Computed values

Within rev-vdW-DF2, the band of the symmetric Si-C stretch of CH3 bonded to Si (mixed with the symmetric Si-O stretch of O bonded to two Si; one mode per cell) at the reacting site before the step O-SiMe3* + BCl3 → O-BCl2* + SiMe3Cl (earlier: SiMe3(NMe2) binds at O-H and loses NMe2 as HNMe2) on OH-terminated α-cristobalite SiO2(101) with 4.9 single Si-OH groups per nm² (1.6 nm² per periodic cell) (remark: such values missed their lab check in r2SCAN+rVV10; less sure, as it couples to atoms that were held) is found to have a harmonic vibrational frequency of 579 cm-1.
the 180° ferroelectric domain wall parallel to (100) in the polar orthorhombic (Pca2_1) phase of HfO2 (tetragonal-like pattern retained with a half-cell shift of the polar layers, biaxial strain of -1% normal to the polar axis) was studied in LDA on r²SCAN+rVV10 geometries (remark: not checked against measurements; the functionals may have ended in unlike forms of the wall), where its domain wall energy equals 560.6 mJ/m².